First-principles data

We ran LDA on rutile TiO2 with 2 Al for Ti and 1 O vacancy in 8 formula units (lowest arrangement found, (110) film strained 50% of the way to the lattice of IrO2, space group Cm) (remark: not checked against measurements; the film keeps a shear from its dopants' order) and found that its film in-plane strain set through the basal cell parameter (positive in tension) is -0.71 % and its in-plane strain ε_c imposed through lattice constant c (tensile > 0) is 3.63 %. We ran PBE0-D3(BJ)/SMD//B3LYP-D4 on silicon–chlorine bond cleavage by HF in aqueous media on a halogen-etched silicon surface modeled as a Si(SiH3)3–Cl cluster (microsolvated with 1 extra H2O, 1 mol·L⁻¹ etchant, associative (via adduct)) (remark: this method missed its lab check) and found that its free energy of activation ΔG_act (25 °C, max. rise from reactants or any prior minimum) is 52.4 kJ/mol and its base-10 logarithm of the per-bond Eyring rate in s⁻¹ at 25 °C and an etchant concentration of 1 mol L⁻¹ is 3.6.